Simulation summary

low-density a-InGaZnO4 (ρ = 4.75 g/cm³), H atom (neighbours Zn at 1.76 Å (which has 3 O), Zn at 1.78 Å (4 O); nearest O at 2.26 and 2.35 Å) with the most spin in its sphere at interstitial H (charge 0; as H on metal; nearest metals Zn at 1.8 Å, Zn at 1.8 Å, In at 2.7 Å, Ga at 2.9 Å and In at 3.1 Å) by LAK on r²SCAN geometries (remark: a learned potential made the glass; the structure isn't a minimum in HSE06; this form is never the stable one in HSE06) → net s spin on the atom (in its PAW sphere) 0.186 electrons